* HNMe2 adsorbed on bare monoclinic WO3(001), molecularly adsorbed at 0.92 per nm²: r2SCAN+rVV10 shortest bond from adsorbate N to surface W 2.39 Å, largest change in C-N bond length on adsorption 0.028 Å, largest change in C-H bond length on adsorption -0.011 Å